We ran r2SCAN+D3(BJ) on brownmillerite-type C2A and found that its calculated widest gap near the Fermi level is 4.390 eV and its calculated gap between filled and empty levels is 4.390 eV.